Computed values

Q: What does PBEsol on HSE06 geometries give for a Ge vacancy (charge -1; spin moment 1 μB; 6.3 Å into the Si0.75Ge0.25 from the interface; nearest its centre are Si at 1.7 Å, Si at 2.0 Å and Ge at 2.0 Å) in a stack of film of SiO2 on (001) Si0.75Ge0.25 fully strained to Si (remark: atoms' shifts narrowly missed their lab check; one small model of the interface; the alloy is an ordered stand-in)?
A: The initial-state Si 2p binding-energy shift caused by the defect (one atom 3.6 Å from the defect's centre) is -0.04 eV, the initial-state Si 2p binding-energy shift caused by the defect (one atom 3.7 Å from the defect's centre, the lower in value of 2 sorts there) is -0.43 eV, the initial-state Si 2p binding-energy shift caused by the defect (one atom 3.7 Å from the defect's centre, the higher in value of 2 sorts there) is -0.14 eV, the initial-state Si 2p binding-energy shift caused by the defect (one atom 3.8 Å from the defect's centre, the lower in value of 2 sorts there) is -0.32 eV, the initial-state Si 2p binding-energy shift caused by the defect (one atom 3.8 Å from the defect's centre, the higher in value of 2 sorts there) is -0.16 eV and the initial-state Si 2p binding-energy shift caused by the defect (one atom 3.9 Å from the defect's centre, the 4th highest in value of 4 sorts there) is -0.48 eV.

Task: estimate the PBEsol on HSE06 geometries result for an O vacancy (charge +2; 4.6 Å into the amorphous SiO2 from the interface; nearest its centre are O at 2.5 Å, O at 2.8 Å and Si at 3.2 Å) in a stack of SiO2 on (1-100)-oriented SiC (4H polytype) (remark: atoms' shifts narrowly missed their lab check; one small model of the interface; atoms move off their sites).
Answer: initial-state Si 2p binding-energy shift caused by the defect (one atom 3.4 Å from the defect's centre) 1.06 eV, initial-state O 1s binding-energy shift caused by the defect (one atom 3.5 Å from the defect's centre) 1.28 eV, initial-state Si 2p binding-energy shift caused by the defect (one atom 3.5 Å from the defect's centre) 0.80 eV, initial-state O 1s binding-energy shift caused by the defect (one atom 3.6 Å from the defect's centre) 0.89 eV, initial-state O 1s binding-energy shift caused by the defect (one atom 3.7 Å from the defect's centre, the lower in value of 2 sorts there) 0.61 eV and initial-state O 1s binding-energy shift caused by the defect (one atom 3.7 Å from the defect's centre, the higher in value of 2 sorts there) 1.02 eV

Q: What does PBEsol on HSE06 geometries give for a Si dangling bond (backed by one Ge, one O and one Si) with added F (charge 0; 0.2 Å into the Si0.75Ge0.25 from the Si0.75Ge0.25/SiO2 interface at the channel's upper face; nearest its centre are F at 0.8 Å, Si at 0.8 Å and O at 2.1 Å) in a stack of HfO2/SiO2 gate stack on Si0.75Ge0.25(001) biaxially strained to Si (remark: atoms' shifts narrowly missed their lab check; one small model of the interface; the alloy is an ordered stand-in)?
A: The initial-state Si 2p binding-energy shift caused by the defect (one atom 3.4 Å from the defect's centre) is -0.06 eV, the initial-state O 1s binding-energy shift caused by the defect (one atom 3.5 Å from the defect's centre) is -0.01 eV, the initial-state Si 2p binding-energy shift caused by the defect (one atom 3.6 Å from the defect's centre) is -0.04 eV, the initial-state Si 2p binding-energy shift caused by the defect (one atom 3.7 Å from the defect's centre) is 0.09 eV, the initial-state O 1s binding-energy shift caused by the defect (mean over 2 atoms 3.8 Å from the defect's centre) is -0.03 eV and the initial-state Si 2p binding-energy shift caused by the defect (one atom 3.8 Å from the defect's centre) is 0.03 eV.

Task: estimate the PBEsol on HSE06 geometries result for an O vacancy with added H (charge +3; 1.4 Å into the amorphous SiO2 from the interface; nearest its centre are H at 0.0 Å, O at 1.0 Å and O at 1.8 Å) in a stack of orthorhombic Hf0.5Zr0.5O2(100) film on an amorphous SiO2 substrate (remark: atoms' shifts narrowly missed their lab check; one small model of the interface; the alloy is an ordered stand-in; includes a wider rearrangement of the stack; atoms move off their sites; the passivant doesn't stay bonded at the defect).
Answer: initial-state Si 2p binding-energy shift caused by the defect (one atom 2.7 Å from the defect's centre) 1.04 eV, initial-state Hf 4f binding-energy shift caused by the defect (one atom 2.8 Å from the defect's centre) 1.31 eV, initial-state Si 2p binding-energy shift caused by the defect (one atom 2.9 Å from the defect's centre) 0.62 eV, initial-state O 1s binding-energy shift caused by the defect (one atom 3.0 Å from the defect's centre) 1.67 eV, initial-state O 1s binding-energy shift caused by the defect (one atom 3.2 Å from the defect's centre, the lower in value of 2 sorts there) 0.66 eV and initial-state O 1s binding-energy shift caused by the defect (one atom 3.2 Å from the defect's centre, the higher in value of 2 sorts there) 0.99 eV